When Ag7Cd (space group No. 65) ((010)-plane biaxial strain: +2%) is calculated with GGA-PBEsol, the lattice constant a is 5.861 Å, the lattice constant b is 7.958 Å, the lattice constant c is 5.881 Å, the density is 10.50 g/cm³, the mean distance to the nearest neighbour is 2.871 Å and the shortest distance from Ag to its first shell of neighbours is 2.867 Å.

We ran GGA-PBEsol on InAs (space group No. 205) and found that its lattice constant a is 7.428 Å, its density is 6.150 g/cm³ and its mean distance to the nearest neighbour is 2.625 Å. Experiment gives InAs (F-43m) a density of 5.66 g/cm³ (300 K).

When GdFe2Ga2Al8 (space group No. 63) is calculated with PBE+U, the lattice constant a is 8.846 Å, the lattice constant b is 10.15 Å and the lattice constant c is 9.118 Å.

We ran r²SCAN on Na3AlP2 (space group No. 15) ((001)-plane biaxial strain: -4.5%) and found that its lattice constant a is 8.933 Å, its lattice constant b is 12.58 Å, its lattice constant c is 6.192 Å, its density is 2.091 g/cm³, its mean distance to the nearest neighbour is 2.578 Å and its shortest distance from Al to its first shell of neighbours is 2.394 Å. Experiment gives unstrained Na3AlP2 (orthorhombic, Ibam) a density of 1.94 g/cm³ (X-ray density).

When PbOsAs2 (space group No. 160) (at 4 GPa) is calculated with GGA-PBEsol, the lattice constant a is 3.959 Å, the lattice constant c is 21.29 Å, the density is 9.435 g/cm³ and the mean distance to the nearest neighbour is 2.426 Å.

When AgCu2Sn (space group No. 166) (at 1.5 GPa) is calculated with r²SCAN, the lattice constant a is 4.456 Å, the lattice constant c is 21.78 Å, the density is 9.410 g/cm³, the mean distance to the nearest neighbour is 2.658 Å, the shortest distance from Sn to its first shell of neighbours is 2.636 Å and the longest distance from Sn to its first shell of neighbours is 3.272 Å.

When YScIn2N4 (space group Cm) (+1% biaxial strain in the (100) plane) is calculated with r²SCAN, the lattice constant a is 10.95 Å, the lattice constant b is 3.361 Å, the lattice constant c is 5.767 Å, the density is 6.658 g/cm³, the mean distance to the nearest neighbour is 2.304 Å and the shortest distance from N to its first shell of neighbours is 2.232 Å.

When Ga3NPAs (space group No. 8) is calculated with GGA-PBEsol, the lattice constant a is 12.22 Å, the lattice constant b is 3.674 Å, the lattice constant c is 10.30 Å, the density is 5.207 g/cm³, the mean distance to the nearest neighbour is 2.113 Å and the β of the conventional cell is 114.9 °.